Calculated properties

Crystal & System & Method & Remark & C_Q (e²qQ/h) of ¹⁷O [MHz] & Electric-field-gradient (EFG) asymmetry η \\
\hline
amorphous In-Ga-Zn oxide (In:Ga:Zn = 1:4:1) & O atom (bonded to 1 Ga and 2 Zn at 1.83 to 1.97 Å), defect-free, quenched sample 8 & r²SCAN & such values missed their lab check; a learned potential made the glass; the sign means little, as η is near 1 & 5.09 & 0.96 \\
amorphous In-Ga-Zn-O (In:Ga:Zn = 1:3:6) & O atom (bonded to 2 Ga and 1 Zn at 1.82 to 1.95 Å), defect-free, melt-quenched sample 6 & r²SCAN & such values missed their lab check; a learned potential made the glass & 4.03 & 0.40 \\